HSE06 run on alpha-V2O5 in Pmmn, +1.5% shear strain between [010] and [100] finished: calculated bandgap = 3.4 eV [lab value: unstrained V2O5 (Pmmn): band gap = 2.17 eV]
r2SCAN run on SnGa2HgAs4 in I-42m finished: softest optical mode frequency at q = 0 (negative if unstable) = 44.35 cm^-1, average lattice thermal conductivity at 300 K = 5.133 W/mK, κ_L,c(300 K) = 4.506 W/mK, average lattice thermal conductivity of the isotopically pure crystal at 300 K = 5.184 W/mK
PBEsol run on hafnium zirconate in Pmn21, -3% strain applied along the [100] axis finished: mean atomic volume = 10 Å³ per atom
SOGGA run on Pd3Co in P4/mmm, +1% (001) biaxial strain finished: softest optical mode frequency at q = 0 (negative if unstable) = 119.9 cm^-1